{"compound": "ligand-exchange pathway from ScBr3 + SiCl4 to ScBr2Cl + SiBrCl3 in the gas phase", "method": "ωB97X-D3(BJ)", "activation entropy ΔS‡ at 298 K and 1 bar for the singlet pathway from isolated reactants [J/(mol K)]": -166.0, "ΔE_ZPE (singlet TS minus separated reactants) [kJ/mol]": 1.2}
{"compound": "the gas-phase protolysis Ni(CH2CHCH2)Cp + HBr → NiCpBr + CH3CHCH2", "method": "ωB97X-D3(BJ)", "activation entropy ΔS‡ at 298 K and 1 bar for the singlet pathway from isolated reactants [J/(mol K)]": -145.1, "ΔE_ZPE (singlet TS minus separated reactants) [kJ/mol]": 4.2}
{"compound": "gas-phase abstraction Rh(EtCp)(cod) + H → Rh(cyclo[C(CHCH3)CHCHCHCH])(cod) + H2", "system": "cod: 1,5-cyclooctadiene", "method": "ωB97X-D3(BJ)", "entropy of activation at 298 K and 1 bar (doublet pathway, from separated reactants) [J/(mol K)]": -93.3, "zero-point energy correction to the activation enthalpy from separated reactants (doublet pathway) [kJ/mol]": -7.6}
{"compound": "gas-phase abstraction MoH2(EtCp)2 + H → MoH2(cyclo[C(CHCH3)CHCHCHCH])(EtCp) + H2", "method": "ωB97X-D3(BJ)", "entropy of activation at 298 K and 1 bar (doublet pathway, from separated reactants) [J/(mol K)]": -97.8, "zero-point energy correction to the activation enthalpy from separated reactants (doublet pathway) [kJ/mol]": -6.9}
{"compound": "ligand-exchange pathway from WOF4 + SiH2I2 to WOF3I + SiH2FI in the gas phase", "method": "ωB97X-D3(BJ)", "activation entropy ΔS‡ at 298 K and 1 bar for the singlet pathway from isolated reactants [J/(mol K)]": -172.9, "ΔE_ZPE (singlet TS minus separated reactants) [kJ/mol]": 2.7}
{"compound": "Co(tmeda)Cl2 + OH → Co(CH3N(CH2)CH2CH2N(CH3)CH3)Cl2 + H2O (gas-phase abstraction)", "system": "tmeda: tetramethylethylenediamine", "method": "ωB97X-D3(BJ)", "remark": "spin-contaminated", "ΔS‡ for the triplet channel referenced to the isolated reactants (T = 298 K, p = 1 bar) [J/(mol K)]": -157.1, "zero-point component of ΔH‡ for the S = 1 pathway vs. separated reactants [kJ/mol]": 1.8}
{"compound": "gas-phase insertion Pt(CH3)3Cp + SiF2 → Pt(SiF2CH3)(CH3)2Cp", "method": "ωB97X-D3(BJ)", "remark": "spin-contaminated", "activation entropy ΔS‡ at 298 K and 1 bar for the singlet pathway from isolated reactants [J/(mol K)]": -181.9, "ΔE_ZPE (singlet TS minus separated reactants) [kJ/mol]": 1.0}
{"compound": "protolytic elimination of HI from Ta(OH)I4 + H2O to form Ta(OH)2I3 in the gas phase", "method": "ωB97X-D3(BJ)", "activation entropy ΔS‡ at 298 K and 1 bar for the singlet pathway from isolated reactants [J/(mol K)]": -158.5, "ΔE_ZPE (singlet TS minus separated reactants) [kJ/mol]": -6.6}